{"formula": "gas-phase conversion of SiF(CH3)3 to SiF2(CH3)2 via protonolysis by HF with release of CH4", "xc": "ωB97X-D3(BJ)", "reaction entropy at 298 K and 1 bar [J/(mol K)]": -1.2, "zero-point contribution to the reaction enthalpy [kJ/mol]": 4.5}